Calculated properties

Task: estimate the PBEsol ΔSCF on r2SCAN+rVV10 geometries result for a Si atom (in Cl5Si2; bonded to 3 Cl and Si) of the adsorbed product of the step Si-H* + Si2Cl6 → Si-Si(SiCl3)Cl2* + HCl (SiCl3 = trichlorosilyl) on Si(100)-(2×1), with one H on each dimer atom (coverage 0.85 per nm²) (remark: not checked against measurements; the product may have lower forms).
Answer: ΔEB(Si 2p3/2) relative to Si coordinated by 3 Cl and one Si in Si2Cl6 gas -1.78 eV

Q: What does CCSD(T)//ωB97X-D3(BJ) give for gas-phase Rh(SiH3)(CO)2 fragmentation yielding Rh(CO)2 and SiH3 (remark: not checked against measurements)?
A: The bond cleavage energy at 0 K is 3.01 eV.

Task: estimate the transition-state theory on r2SCAN+rVV10 result for the etch step (*Ge)(*GeH)(*Si)Si(OH) + HF(g) + H2O(g) → (*Ge)(*GeH)SiF(OH) + *SiH + H2O(g) (HF breaking the Si-Si back bond, with H2O as the proton's relay) on dimerized Si0.5Ge0.5(100) with OH at the Si end and H at the Ge end of each dimer, on alternating sides of the row (scission of the 2.36 Å bond at the Si center initially coordinated by one O (1.66 Å), one Si (2.36 Å) and two Ge (2.40, 2.47 Å), 1.22 nm² cell) (remark: this method missed its lab check on barriers; one random arrangement of the alloy; other bonds change too).
Answer: log10 of the elementary-step rate constant in s⁻¹ from the adsorbed state at T = 25 °C -11.6, log10 of the elementary-step rate constant in s⁻¹ from the adsorbed state at T = 250 °C -1.5 and log10 of the elementary-step rate constant in s⁻¹ from the adsorbed state at T = 600 °C 4.0

Task: estimate the B2GP-PLYP-D3(BJ)//ωB97X-D3(BJ) result for the gas-phase dissociation Ru(EtCp)Me(CO) → Ru(EtCp)Me + CO (remark: not checked against measurements).
Answer: bond cleavage energy at 0 K 2.13 eV

Q: What does r2SCAN-D4/SMD//B3LYP-D4 give for the aqueous cleavage of the Zr-O bond of Zr(OH)3-OZr(OH)3 (a cluster model of ZrO2) by H2SO4 (3 further explicit waters, etchant at 1 mol/L, its parts already together, an alternative to the lowest path found, a path on which the metal first binds the new group) (remark: this method missed its lab check; the metal has fewer neighbors than in many solids, so may react far more easily than its film; the metal may hold too few waters; ωB97M-V's barriers on metals are below measured ones; forms with a further bridge, which can be much lower, were left out)?
A: The Δ‡G at 25 °C (greatest increase from the reactants or any preceding local minimum) is 50.3 kJ mol⁻¹.

Task: estimate the RPBE//rev-vdW-DF2 result for the reaction Ir(acac)(CO)2(g) + Al(C2H5)3(g) → IrAl(s) + CH3C(O)CHCCH2(g) + 3 C2H4(g) + 2 CO(g) + H2(g) + H2O(g) (acac: acetylacetonate) (remark: this method missed its lab check, putting depositions too far uphill).
Answer: ZPE-uncorrected reaction energy (electronic energies only) 3.30 eV, Gibbs free energy of reaction at 200 °C and 1 bar partial pressure of each gas -1.35 eV, Gibbs free energy of reaction at 300 °C and 1 bar partial pressure of each gas -2.20 eV and Gibbs free energy of reaction at 400 °C and 1 bar partial pressure of each gas -3.04 eV

Q: What does DD-r2SCAN give for the O_i defect in α-quartz silicon dioxide [P3221] (most favourable atomic arrangement for each defect charge) (remark: not checked against measurements)?
A: The defect relaxation volume in charge state -2 at EF = E_VBM is 28.5 Å³, the trace of the relaxation volume tensor for q = -2, EF at the CBM is -12.8 Å³, the biaxial strain coefficient of the formation energy ((001) plane, tensile strain positive) in charge state -2, Fermi energy at the valence-band maximum is -184 meV/%, the dE_f/dε for uniaxial stress ∥ [100] (ε > 0 in tension, q = -2, EF = E_VBM, min. over orientations) is -89 meV/% and the max. dE_f/dε over orientations (uniaxial stress ∥ [100], tensile ε > 0, q = -2, EF = E_VBM) is -68 meV/%.

Task: estimate the optB88-vdW//rev-vdW-DF2 result for the reaction Rh(Cp)* → Rh* + (Cp)* on Si-terminated MnP-type RhSi(011) (axes b < a < c) (remark: the same calculation in rev-vdW-DF2 missed its lab check; DFT didn't follow the whole path).
Answer: activation energy (Ea) relative to the adsorbed reactant state 1.71 eV

Task: estimate the r2SCAN result for a freestanding [100]-oriented nanowire, 1.3 nm in diameter, of Al3Sc (scandium trialuminide) [Pm-3m] (32-atom Al24Sc8 repeat unit).
Answer: mean relative bond-length change Δd/d0 on relaxing the ideal bulk-truncated structure -0.6 % and maximum transverse internuclear separation d_max in the wire 11.8 angstrom

Task: estimate the r2SCAN result for a random wurtzite Zn0.833Cd0.167O alloy.
Answer: average net atomic charge of Zn from Bader analysis 1.29 e, average net atomic charge of Cd from Bader analysis 1.21 e and average net atomic charge of O from Bader analysis -1.28 e

Q: What does r2SCAN give for Al on Ga's site next to a vacancy of O in InGaZnO4 [P2/m] (Ga and Zn ordered in rows, charge +2, C1 symmetry, local vibrational mode: the 2nd highest of 4) (remark: its lab check passed, but had no case like this; the structure may be metastable in r2SCAN)?
A: The harmonic vibrational frequency is 779 1/cm.

Task: estimate the ωB97M-V//ωB97X-D3(BJ) result for the reactant complex of the gas-phase protolysis Al(CH3CH(CH3)O)(CH3)2 + HCOOH → Al(CH3CH(CH3)O)(HCOO)(CH3) + CH4 (spin multiplicity 1) (remark: not checked against measurements).
Answer: enthalpy minus the summed enthalpies of the isolated reactants, all at 298 K -74.0 kJ mol⁻¹

Q: What does r2SCAN-D4/SMD//B3LYP-D4 with 12 explicit outer waters give for the reaction of [Sb(OH)6]⁻ with H2O2 in water to give [Sb(HO2)(OH)5]⁻ and H2O (ligand, in any protonation state: peroxide) (remark: not checked against measurements, and ωB97M-V/SMD's mean absolute error on binding constants is 1.8 log units)?
A: The log K at 25 °C is 1.8.

Q: What does rev-vdW-DF2//r2SCAN+rVV10 give for the reaction Al* + NbCl5(g) → [1 Nb in Al's place, with 2 Cl adsorbed]* + AlCl3(g) at a top Al atom (originally bonded to 3 O) on pristine amorphous Al2O3 surface (surface unit cell of 1.11 nm²) (remark: not checked against measurements; one patch of a glass that a learned potential made)?
A: The conversion reaction energy is -1.59 eV.

Q: What does ωB97X-D3(BJ) give for gaseous SbOF (name: fluorooxoantimony)?
A: The ZPVE is 0.112 eV.

Task: estimate the ωB97M-V/C-PCM//B3LYP-D4 result for the wet-etch step in which aqueous HF breaks the Ga-N bond of [Ga(OH)3-NH2]⁻ (model cluster for GaN at high pH) (microsolvated by 3 extra waters, 1 mol/L etchant, metal binds the entering ligand first) (remark: this method missed its lab check; includes the metal's uptake of water; the metal may hold too few waters).
Answer: free energy of the pre-reaction complex with respect to the isolated reactants at 25 °C -58.6 kJ mol⁻¹, first transition-state free energy referenced to the reactants at infinite separation (gallium–fluorine bond formation, 25 °C) -49.2 kJ mol⁻¹, free energy at 25 °C of the intermediate with the bond unbroken and a new non-aqua ligand on the metal centre, relative to the isolated reactants -80.2 kJ mol⁻¹, ΔG(isolated reactants → transition state 2) for cleavage of the Ga–N bond at 25 °C -68.8 kJ mol⁻¹ and free energy of the product complex with respect to the isolated reactants at 25 °C -75.0 kJ mol⁻¹

Q: What does r2SCAN give for monoclinic (P21/c) Hf0.5Zr0.5O2 with Ca on 3.12% of the cation sites and compensating vacancies on 1.56% of the O sites (clamped to the polar phase's (111) plane at 0% biaxial strain, in its own lowest orientation, one quasi-random Zr16Hf15CaO63 cell) (remark: not checked against measurements; the monoclinic phase is strongly distorted)?
A: The energy difference from the polar Pca2_1 film, E − E_film(Pca2_1) is 30.5 meV per formula unit.

Q: What does ωB97X-D3(BJ) give for the gas-phase ligand exchange Cu(dmap)2 + BH3 → CuH(dmap) + BH2OCH(CH2N(CH3)2)(CH3) (dmap: 1-dimethylamino-2-propoxide)?
A: The transition-state entropy at 298 K and 1 bar (relative to the separated reactants, doublet path, step 2 of 2) is -144.5 J/(mol K) and the zero-point contribution to the transition-state enthalpy (relative to the separated reactants, doublet path, step 2 of 2) is 9.3 kJ/mol.

Q: What does HSE06 give for the F_C defect in diamond (carbon) (charge 0, spin 3/2, about C3v symmetry, nucleus: C with 4 C at 1.54 to 1.55 Å, 2.53 Å from the atom with the most spin, mean of 3 alike) (remark: a state with opposed spins is lower; not HSE06's ground state)?
A: The smallest-magnitude principal value of the ¹³C hyperfine tensor is 4.13 MHz, the principal ¹³C hyperfine coupling constant of intermediate magnitude is 5.23 MHz, the A(¹³C) principal value (largest in magnitude) is 5.49 MHz and the core-polarization contribution to the ¹³C isotropic hyperfine coupling constant is -0.72 MHz.

Q: What does transition-state theory on rev-vdW-DF2//r2SCAN+rVV10 give for the reaction O-[C5H13O2Si]* + Ru(EtCp)2 → O-Ru(EtCp)* + [C5H13O2Si]EtCp* (Ru(EtCp)2 = bis(ethylcyclopentadienyl)ruthenium) at a full inhibitor layer of trimethoxy(propyl)silane (bound by Si(nPr)(OMe)3 + H* → SiC5H13O2* + CH4O; 2.5 per nm²), less one molecule per cell, on amorphous HfO2 with 6.7×10¹⁴ OH/cm² (1.19 nm² supercell, gas pressure 10 Pa) (remark: not checked against measurements; from a constrained structure, not a true saddle; one patch of a glass that a learned potential made; the final products' energy is unknown; with estimated vibrations)?
A: The log10 of the net rate per site in s⁻¹ at 150 °C, ignoring competing reactions is -58.4, the log10 of the net rate per site in s⁻¹ at 250 °C, ignoring competing reactions is -47.6 and the log10 of the net rate per site in s⁻¹ at 350 °C, ignoring competing reactions is -40.2.

Task: estimate the rev-vdW-DF2 on r2SCAN+rVV10 geometries result for the reaction Si-N + H2O → Si-OH + H-N of one molecule with one Si-N bond in amorphous Si46N32C26H28 (SiCN:H, [H] = 21 at.%) (cleavage of one typical 1.79 Å bond between the attacked Si (bonded to 3 N, 1 C) and N (bonded to 3 Si, at 116° and 120° to the cleaved bond)) (remark: the same calculation in r2SCAN+rVV10 missed its lab check on reaction energies; the glass is a bond-switching model; this glass's gap and easiest reactions may be those of defects; the attacked bond doesn't fully break).
Answer: E(product) − E(empty glass) − E(free molecule) 0.51 eV

Q: What does HSE06 on r2SCAN geometries give for a Zn atom (bonded to 4 O at 1.97 to 2.04 Å) in a-InGaZnO (In:Ga:Zn = 1:1:2) (defect-free quenched configuration #4) (remark: such values missed their lab check; a learned potential made the glass)?
A: The nuclear quadrupole coupling constant C_Q of ⁶⁷Zn is 28.4 MHz.

Task: estimate the PBEsol result for ScPtIn [P-62m] (r2SCAN structure).
Answer: ⟨vF⟩ 4.10 ×10⁵ m/s

Task: estimate the transition-state theory on optB88-vdW//r2SCAN+rVV10 result for bis(cyclopentadienyl)ruthenium adsorbed on a full inhibitor layer of acetylacetone (enol) (bound by Hacac → C5H7O2* + ½ H2; 2.7 per nm²) on clean Cu(111) surface (1.48 nm² surface unit cell) (remark: not checked against measurements; the inhibitors move aside, over an unknown barrier; with estimated vibrations).
Answer: molecular desorption activation energy from the local Arrhenius slope at 250 °C 0.55 eV, log10 of the rate constant for non-dissociative desorption in s⁻¹ at 150 °C 9.7, log10 of the rate constant for non-dissociative desorption in s⁻¹ at 250 °C 11.0 and log10 of the rate constant for non-dissociative desorption in s⁻¹ at 350 °C 11.8